Simulation summary

Within r²SCAN, trigonal Ir5Pd (P-3m1, No. 164) is found to have a density of states within about 0.2 eV of the Fermi energy of 0.989 states/eV per atom.

Within r²SCAN, tetragonal InNiPt6 (P4/mmm, No. 123) ((100) in-plane biaxial strain of +2%, no out-of-plane cell relaxation) is found to have a density of states within about 0.2 eV of the Fermi energy of 1.306 states/eV per atom, a strain energy of 18.08 meV per atom and a mean biaxial stress (tension positive) of 8.903 GPa.

Within GGA-PBEsol, monoclinic Al2Co3NiPtTi3 (Cm, No. 8) (-1.2% uniaxial deformation along [010]) is found to have a density of states within about 0.2 eV of the Fermi energy of 0.719 states/eV per atom, a near-E_F spin polarization of 7.42 %, a largest on-site spin moment of 0.703 Bohr magnetons, a strain energy of 1.173 meV per atom and a σ_uniaxial (tensile > 0) of -2.193 GPa.

hexagonal FeSbZr (P63mc, No. 186) was studied in r2SCAN+SOC, where its density of states within about 0.2 eV of the Fermi energy equals 0.404 states/eV per atom, its largest on-site spin moment equals 1.808 Bohr magnetons and its largest magnitude of the atomic orbital moment μ_L equals 0.043 Bohr magnetons.

rhombohedral In5NSb4 (R3m, No. 160) was studied in r²SCAN, where its density of states within about 0.2 eV of the Fermi energy equals 0.144 states/eV per atom.

Within vdW-DF2, tetragonal Nb3Te2 (I4/mmm, No. 139) (+1.5% uniaxial deformation along [110]) is found to have a density of states within about 0.2 eV of the Fermi energy of 0.511 states/eV per atom.

trigonal GeSnTe3 (P-31m, No. 162) was studied in rVV10, where its density of states within about 0.2 eV of the Fermi energy equals 0.431 states/eV per atom.

tetragonal N4NbTi4 (I4/m, No. 87) was studied in r²SCAN, where its density of states within about 0.2 eV of the Fermi energy equals 0.444 states/eV per atom, its G_VRH equals 155.0 GPa, its modulus of elasticity (Hill average) equals 388.7 GPa, its C11 equals 510.2 GPa, its C12 equals 154.4 GPa and its C13 equals 145.5 GPa.